r2SCAN+rVV10 run on wurtzite ZnO(0001) capacitor with shorted IrAl(110) electrodes, 8 cation planes thick, CsCl-type IrAl strained to fit the film, abrupt single-domain model, planes counted from the interface that the polarization points away from (remark: not checked against measurements; the electrode is strained by up to 6.5%; an electrode reconstructed) finished: N(E_F) in cation plane 7 = 0.0045 per eV per cation, N(E_F) in cation plane 8 = 0.069 per eV per cation
r2SCAN+rVV10 run on wurtzite Al0.67Sc0.33N(0001) film sandwiched between two Pt(111) electrodes under short-circuit boundary conditions, 8 cation planes thick, ordered alloy with zigzag chains of the rarer cation, fcc Pt strained to fit the film, abrupt single-domain model, polarized from bottom to top, with one added H atom in the layer of cation plane 7 from the bottom, one per 55 Å², neutral cell, planes counted from the interface that the polarization points away from (remark: not checked against measurements) finished: N(E_F) in cation plane 7 = 0.0061 per eV per cation, N(E_F) in cation plane 8 = 0.018 per eV per cation
r2SCAN+rVV10 run on wurtzite AlN(0001) capacitor with shorted WSi2(110) electrodes, 8 cation planes thick, tetragonal WSi2 strained to fit the film, abrupt single-domain model, polarized from bottom to top, with one N moved from the film's outermost layer into the electrode at the top interface, one per 75 Å², neutral cell, planes counted from the interface that the polarization points away from (remark: not checked against measurements; an electrode reconstructed) finished: N(E_F) in cation plane 7 = 0.0047 per eV per cation, N(E_F) in cation plane 8 = 0.015 per eV per cation
r2SCAN+rVV10 run on shorted FeCAP made of (001)-oriented Pca21 Hf0.5Zr0.5O2 and W(110) electrodes, 8 cation planes thick, ordered alloy, bcc W strained to fit the film, abrupt single-domain model, polarization counted from cubic fluorite, with Pt in place of the metal of the electrode's first plane at its top interface, polarized toward the top interface, planes counted from the interface that the polarization points away from (remark: not checked against measurements; an electrode reconstructed) finished: N(E_F) in cation plane 7 = 0.0049 per eV per cation, N(E_F) in cation plane 8 = 0.12 per eV per cation
r2SCAN+rVV10 run on wurtzite-type Ga0.67Sc0.33N(0001) capacitor with Ni-terminated NiAl(001) electrodes at zero bias, 8 cation planes thick, ordered alloy with zigzag chains of the rarer cation, CsCl-type NiAl strained to fit the film, abrupt single-domain model, planes counted from the interface that the polarization points away from (remark: not checked against measurements) finished: N(E_F) in cation plane 7 = 0.019 per eV per cation, N(E_F) in cation plane 8 = 0.042 per eV per cation
r2SCAN+rVV10 run on wurtzite AlN(0001) film sandwiched between two Pt(111) electrodes under short-circuit boundary conditions, 8 cation planes thick, fcc Pt strained to fit the film, abrupt single-domain model, with 1 N added for each outermost cation at its top interface, polarized toward the top interface, planes counted from the interface that the polarization points away from (remark: not checked against measurements; an electrode reconstructed) finished: N(E_F) in cation plane 7 = 0.00061 per eV per cation, N(E_F) in cation plane 8 = 0.0045 per eV per cation
r2SCAN+rVV10 run on wurtzite Ga0.67Sc0.33N(0001) film sandwiched between two Mo(110) electrodes under short-circuit boundary conditions, 8 cation planes thick, ordered alloy with zigzag chains of the rarer cation, bcc Mo strained to fit the film, single domain, planes counted from the interface that the polarization points away from (remark: not checked against measurements; the electrode is strained by up to 5.2%; an interface reacted) finished: N(E_F) in cation plane 7 = 0.023 per eV per cation, N(E_F) in cation plane 8 = 0.069 per eV per cation
r2SCAN+rVV10 run on wurtzite Al0.67Sc0.33N(0001) film sandwiched between two Mo(110) electrodes under short-circuit boundary conditions, 8 cation planes thick, ordered alloy with zigzag chains of the rarer cation, bcc Mo strained to fit the film, single domain, with Y in place of all the outermost cations at its top interface, polarized away from the top interface, planes counted from the interface that the polarization points away from (remark: not checked against measurements) finished: N(E_F) in cation plane 7 = 0.012 per eV per cation, N(E_F) in cation plane 8 = 0.057 per eV per cation
r2SCAN+rVV10 run on wurtzite AlN(0001) film sandwiched between two Al(111) electrodes under short-circuit boundary conditions, 8 cation planes thick, fcc Al strained to fit the film, abrupt single-domain model, polarized from bottom to top, with one N vacancy in the outermost layer at the top interface, one per 58 Å², neutral cell, planes counted from the interface that the polarization points away from (remark: not checked against measurements; an electrode reconstructed) finished: N(E_F) in cation plane 7 = 0.0063 per eV per cation, N(E_F) in cation plane 8 = 0.042 per eV per cation
r2SCAN+rVV10 run on wurtzite AlN(0001) film sandwiched between two Pd(001) electrodes under short-circuit boundary conditions, 8 cation planes thick, fcc Pd strained to fit the film, abrupt single-domain model, planes counted from the interface that the polarization points away from (remark: not checked against measurements) finished: N(E_F) in cation plane 7 = 0.0065 per eV per cation, N(E_F) in cation plane 8 = 0.011 per eV per cation
r2SCAN+rVV10 run on wurtzite-type AlN(0001) capacitor with O-terminated RuO2(101) electrodes at zero bias, 8 cation planes thick, rutile RuO2 strained to fit the film, single domain, polarized from bottom to top, with one N vacancy in the outermost layer at the bottom interface, one per 50 Å², neutral cell, planes counted from the interface that the polarization points away from (remark: not checked against measurements; an electrode reconstructed; the defect may be spread over several sites) finished: N(E_F) in cation plane 7 = 0.0017 per eV per cation, N(E_F) in cation plane 8 = 0.014 per eV per cation